Calculated properties

We ran r2SCAN meta-GGA on BaSrTi<sub>2</sub>N<sub>4</sub> (P4mm) (T/K = 300) and found that its lattice thermal conductivity within one 100 nm grain (a) is 6.2 W/(m K), its lattice thermal conductivity within one 100 nm grain (b) is 6.2 W/(m K) and its lattice thermal conductivity within one 100 nm grain (c) is 3.1 W/(m K).
When PrPt3B (P4mm) is calculated with r2SCAN meta-GGA, the plasma energy is 3.8 eV, the root mean square Fermi speed is 0.88 ×10⁶ m/s, the states of both spins at Fermi level is 0.11 per eV per atom, the electron phonon coupling lambda is 0.10, the transport electron phonon coupling is 0.10 and the phonon energy below which half of the transport coupling lies is 13 meV.
We ran r2SCAN + SOC on hole carriers in Zn<sub>2</sub>TeSe (I-42d) and found that its Seebeck coefficient at 900 K (doping 1e+18 per cm³) is 644 μV/K, its Seebeck coefficient at 900 K (doping 1e+19 per cm³) is 447 μV/K, its Seebeck coefficient at 900 K (doping 1e+20 per cm³) is 257 μV/K and its Seebeck coefficient at 900 K (doping 1e+21 per cm³) is 106 μV/K.
When Sr2Ca3As4 (P21/c) is calculated with r2SCAN+rVV10, the mean phonon frequency (Sr) is 110 cm-1, the mean phonon frequency (Ca) is 172 cm-1 and the mean phonon frequency (As) is 132 cm-1.
When AgHg<sub>2</sub>GaS<sub>4</sub> (I-42m) is calculated with r2SCAN meta-GGA, the percent change of axes for 1 percent of volume (a) is 0.30 and the percent change of axes for 1 percent of volume (c) is 0.41.
When the O 1s core level of epsilon-MoO<sub>3</sub> (reference: IrO2, in space group 136) is calculated with r2SCAN meta-GGA, the binding energy from the valence band top is 528.31 eV, the binding energy shift is -1.69 eV, the initial state part of the shift is -2.73 eV and the screening part of the shift is 1.04 eV.
We ran r2SCAN meta-GGA on Sr<sub>3</sub>SiO<sub>5</sub> (P4/ncc) and found that its electronic permittivity is 3.21, its ionic permittivity is 9.79, its refractive index is 1.79, its birefringence is 0.006, its reflectance below the gap is 0.080 and its electronic polarisability is 13.2 Å³ per formula unit. Experimentally, Sr3SiO5 (P4/ncc) has a refractive index of 1.795 (at 589 nm, greatest principal value).
When CdTe (P6422) is calculated with r2SCAN+rVV10, the nearest neighbours (Cd–Te) is 2.85 Å.